Simulation summary

[r2SCAN+D3(BJ)] ordered Mg0.25Cd0.75Te (R3m, rhombohedral): lowest optical phonon at the zone centre (negative if imaginary) = 23.66 cm⁻¹, mean electronic relative permittivity = 6.737, long-wavelength refractive index (mean over directions) = 2.596